First-principles data

Q: What does DFT-r2SCAN give for Hf2Se3Te (P-3m1)?
A: The calculated bandgap is 0.0 eV.

Task: estimate the HSE06@PBE result for Ge1 N8 Si5 (Pm, No. 6).
Answer: calculated bandgap 5.7 eV